Computed values

crystal; symmetry; system; functional; spin population summed over all Al atoms [electrons]; spin population summed over all Hg atoms [electrons]; spin population summed over all O atoms [electrons]
alpha-Al2O3; No. 167; Hg dopant on an Al site (HgAl), q = +2, S = 1/2, approximately C1 symmetry; DD-PBE0 on HSE06 geometries; -0.01; 0.16; 0.85